DFT results

- SrAg6F8 (space group R-3), neutral vacancy on the silver sublattice, 30-atom host supercell: GGA-PBEsol mean outward shift of the defect site's first shell of neighbours -0.147 Å, largest shift of a host atom 0.777 Å
- CsRb2K2LiBi2 (space group R-3m): TPSS mean electron effective mass 0.10 electron masses
- orthorhombic PtSi (space group Pnma), aluminum-on-platinum substitution, 1 in every 16 substituted: GGA-PBEsol (remark: doubtful) density of states within about 0.4 eV of the Fermi level 0.260 states/eV per atom
- BaCa2MgSi2O8 (space group P-3): AM05 (remark: doubtful) hole mass (harmonic mean over directions) 3.480 m_e
- Zr6N (space group P-31m): r²SCAN formation energy -0.60 eV per atom
- Al6AsP5 (space group R3): r²SCAN calculated band gap 2.25 eV
- Bi3InO6 (space group R-3), arsenic-on-oxygen substitution (4-fold site), 1 in every 24 substituted: r²SCAN net spin moment of the cell 1 μB, largest spin moment on one atom 0.370 μB
- Ge-III(100) surface, 14.8 Å thick hydrogen-passivated film: LAK (remark: doubtful: it includes the strain energy of another functional's geometry) surface energy relative to the bulk and H2 molecules 0.248 J/m²
- VNi2Te3 (space group P2_1/m), neutral interstitial vanadium, 24-atom supercell, referenced to the pure elements: r²SCAN+D3(BJ) (remark: doubtful: it includes the strain energy of another functional's geometry) formation energy -0.62 eV
- Fe8Zn (space group I4/mmm): GGA-PBEsol density of states within about 0.2 eV of the Fermi level 1.010 states/eV per atom, spin polarisation near the Fermi level 5.23 %, shear modulus (Hill average) 79.80 GPa, Young's modulus (Hill average) 206.6 GPa, elastic constant C11 237.0 GPa, elastic constant C12 158.3 GPa
- Mg6RhAg2 (space group P-3m1): HSE06 density of states within about 0.4 eV of the Fermi level 0.303 states/eV per atom
- Nb4AlSiC2 (space group P-6m2), germanium-on-silicon substitution, 1 in every 4 substituted: BEEF-vdW (remark: doubtful: it includes the strain energy of another functional's geometry) substitution energy 0.21 eV
- NbMo3S4Se4 (space group P-6m2): rVV10 density of states within about 0.4 eV of the Fermi level 0.239 states/eV per atom
- Sc2PdCu2(100) surface (space group P4/mbm), film 13.7 angstroms in thickness: HSEsol (remark: doubtful: it includes the strain energy of another functional's geometry) surface energy 1.35 J/m²
- MgHg3Se2Te2 (space group Pmm2), P substituting for Se (next to 4 Hg), 1 in 8: GGA-PBEsol substitution energy 1.10 eV
- LaCoIrGe2(100) surface (space group I-4m2), film 8.2 angstroms in thickness: PET-OMat-S (machine-learned potential) surface energy 1.29 J/m²
- PtGeS(100) surface (space group Pca2_1), film 11.7 angstroms in thickness: r²SCAN electron affinity 4.96 eV
- Mg2HgZnSe2S2 (space group C2): PET-OMat-S (machine-learned potential) transverse speed of sound in a polycrystal 2.075 km/s, elastic Debye temperature 237.1 K
- ordered GaP0.125As0.875 (space group P2), aluminum-on-gallium substitution (site 3 of 4), 1 in every 16 substituted: GGA-PBEsol substitution energy -0.24 eV
- Cs2HgF5 (space group P4/mmm), neutral vacancy on the fluorine sublattice (5-fold site), 32-atom supercell, referenced to the pure elements: LDA formation energy 1.35 eV
- CoNiCu (space group P4mm), (110) surface, 6.9 Å film: HISS (remark: doubtful: it includes the strain energy of another functional's geometry) surface energy 1.09 J/m²
- MoCoSi (space group Pnma): PET-OMat-S (machine-learned potential) elastic Debye temperature 538.3 K
- Hf2Nb2C3 (space group P-1), neutral interstitial niobium, 35-atom host supercell: HSE06 density of states within about 0.4 eV of the Fermi level 0.281 states/eV per atom
- FeCo8Ni3 (space group P-31m), neutral cobalt-on-nickel antisite defect (site 2 of 2), 36-atom supercell, referenced to the pure elements: GGA-PBEsol formation energy -0.03 eV